Simulation summary

In₃Ga₂P₂Bi₃ in R3m by PET-OMat-S (machine-learned potential) -> volume 32.0 Å³ per atom